Calculated properties

| formula | symmetry | case | method | result |
|---|---|---|---|---|
| monoclinic CsH2SbO4 | No. 4 | -1.5% biaxial strain parallel to (001) | PBE+D3 | electron effective mass 0.63 m_e |
| CuGaSiO4 | I212121 | at 3 GPa | GGA-PBEsol | volume 11.0 Å³/atom |